| Compound | Space group | Case | Functional | Remark | Result |
|---|---|---|---|---|---|
| PbCsBr3(100) surface | Cmcm | d_slab = 4.5 Å | HISS+SOC | - | calculated band gap 3.35 eV |
| SnCdO3(11-20) surface | R3c | d_slab = 11.1 Å | r2SCAN+D3(BJ)-ATM | - | EA 5.44 eV |
| SnAg5Mg4(110) surface | P4/mmm | d_slab = 7.2 Å | PET-MAD-S 1.6 (machine-learned potential) | - | specific surface energy 0.83 J m-2 |
| HgAg2Br2I2 | P2 | - | evGW0@r2SCAN | - | calculated widest DOS gap near the Fermi level E_F 2.399 eV; calculated E_gap (HOMO-LUMO) 2.399 eV |
| CsNaHgS2 | Cmme | Cd substituting for Hg, 1 in 6 | r2SCAN | - | lattice constant a 6.570 Å; lattice constant b 14.84 Å; lattice parameter c 6.295 Å; mean distance between the dopant and its 2 nearest neighbours 2.338 Å; atomic volume change ΔΩ/Ω_0 -0.131 % |
| As2Se3 | P-3m1 | sheet, thickness of 3 layers | LDA | - | m_e* 0.09 m₀ |
| FeCo3Ni12 | P4/mmm | - | PBEsol | - | density of states within about 0.4 eV of the Fermi energy 1.264 states/eV per atom; near-E_F spin polarization -70.80 %; Hill-averaged shear modulus G_H 111.7 GPa; E_VRH 288.5 GPa; elastic stiffness c11 321.6 GPa; elastic stiffness c12 183.4 GPa |
| Mg3Pd4Al2 | P-3m1 | (11-20) surface, 8.7 Å film | rev-vdW-DF2 | doubtful | density of states within about 0.2 eV of the Fermi energy 0.460 states/eV per atom |